First-principles data

## protonolysis reaction AlH(CH₃)₂ + HN(CH₃)₂ → Al(N(CH₃)₂)(CH₃)₂ + H₂ in the gas phase
PBE0-D3(BJ)//ωB97X-D3(BJ) results
reaction enthalpy at 298 K: -82.9 kJ/mol

## SiH₂ClCH₃ + AlH₃ → SiH₃Cl + AlH₂(CH₃) (gas-phase ligand exchange)
r2SCAN-D4//ωB97X-D3(BJ) results
remark: not checked against measurements
reaction enthalpy at 298 K: 6.5 kJ/mol

## gas-phase reaction CH3CH2NH2 → C2H4 + NH3
ωB97M(2)//PBE0-D3(BJ) results
reaction enthalpy at 298 K: 62.3 kJ/mol

## WH₂F₄ + H₂ → WH₃F₃ + HF (gas-phase protonolysis)
r2SCAN-D4//ωB97X-D3(BJ) results
remark: the same calculation in ωB97M-V missed its lab check on transition metals' reaction enthalpies
reaction enthalpy at 298 K: 100.4 kJ/mol

## gas-phase ligand exchange Ti(N(CH3)2)2Cl2 + BH3 → TiH(N(CH3)2)2Cl + BH2Cl
PBE0-D3(BJ)//ωB97X-D3(BJ) results
remark: not checked against measurements
reaction enthalpy at 298 K: 92.0 kJ/mol

## SiH(CH₃)₃ + SiCl(CH₃)₃ → SiHCl(CH₃)₂ + Si(CH₃)₄ (gas-phase ligand exchange)
PBE0-D3(BJ)//ωB97X-D3(BJ) results
remark: not checked against measurements
reaction enthalpy at 298 K: 6.4 kJ/mol

## gas-phase reaction Hf(CH3O)(MeCp)2(CH3) + SiH3OSiOSiH3 → Hf(Si(CH3)(OSiH3)2)(CH3O)(MeCp)2, second reactant: a molecular model of a twofold Si, which is a silylene; surface modeled: silica
ωB97M-V//ωB97X-D3(BJ) results
remark: not checked against measurements
reaction enthalpy at 298 K: -173.0 kJ/mol
Gibbs energy of reaction at 100 °C and 1 bar: -97.1 kJ/mol
Gibbs energy of reaction at 200 °C and 1 bar: -75.9 kJ/mol
Gibbs energy of reaction at 300 °C and 1 bar: -54.7 kJ/mol
Gibbs energy of reaction at 400 °C and 1 bar: -33.5 kJ/mol

## oxidative addition reaction RhH(CO)₃ + Si₂H₆ → RhH(SiH₃)₂(CO)₃ in the gas phase
PBE0-D3(BJ)//ωB97X-D3(BJ) results
remark: the same calculation in ωB97M-V missed its lab check on transition metals' reaction enthalpies
reaction enthalpy at 298 K: -98.7 kJ/mol

## the gas-phase protolysis CrO2Cl2 + (CH3)3CNH2 → CrO2((CH3)3CNH)Cl + HCl
ωB97M-V//ωB97X-D3(BJ) results
remark: this method missed its lab check on transition metals' reaction enthalpies
reaction enthalpy at 298 K: -12.8 kJ/mol
Gibbs energy of reaction at 100 °C and 1 bar: -2.6 kJ/mol
Gibbs energy of reaction at 200 °C and 1 bar: 0.5 kJ/mol
Gibbs energy of reaction at 300 °C and 1 bar: 3.6 kJ/mol
Gibbs energy of reaction at 400 °C and 1 bar: 6.7 kJ/mol

## NbBr₅ + SiH(CH₃)₃ → NbHBr₄ + SiBr(CH₃)₃ (gas-phase ligand exchange)
PBE0-D3(BJ)//ωB97X-D3(BJ) results
remark: not checked against measurements
reaction enthalpy at 298 K: -14.1 kJ/mol

## SiH₂ClN(CH₃)₂ + HCl → SiHCl₂N(CH₃)₂ + H₂ (gas-phase protonolysis)
PBE0-D3(BJ)//ωB97X-D3(BJ) results
reaction enthalpy at 298 K: -86.6 kJ/mol

## the gas-phase ligand exchange Rh(Me-amd)(CO)2 + Al(CH3)3 → Rh(CH3)(CO)2 + Al(Me-amd)(CH3)2, Me-amd: N,N'-dimethylacetamidinate
PBE0-D3(BJ)//ωB97X-D3(BJ) results
remark: not checked against measurements
reaction enthalpy at 298 K: -7.6 kJ/mol

## gas-phase reaction IrCl3 → IrCl2 + Cl
ωB97M(2)//PBE0-D3(BJ) results
remark: not checked against measurements; spin-orbit coupling is treated only roughly
reaction enthalpy at 298 K: 246.0 kJ/mol

## reaction CpRh(C2H4)2(g) + HBr(g) → Rh(C₂H₄)₂Br(g) + C5H6(g)
r2SCAN-D4//ωB97X-D3(BJ) results
remark: the same calculation in ωB97M-V missed its lab check on transition metals' reaction enthalpies
reaction enthalpy at 298 K: 72.0 kJ/mol

## the gas-phase protolysis SiHClF2 + HF → SiHF3 + HCl
PBE0-D3(BJ)//ωB97X-D3(BJ) results
reaction enthalpy at 298 K: -50.1 kJ/mol

## gas-phase oxidative addition Ir(hfac)(CO)₂ + CH₃OH → IrH(CH₃O)(hfac)(CO)₂, hfac: hexafluoroacetylacetonate
PW6B95-D3(BJ)//ωB97X-D3(BJ) results
remark: the same calculation in ωB97M-V missed its lab check on transition metals' reaction enthalpies
reaction enthalpy at 298 K: 40.4 kJ/mol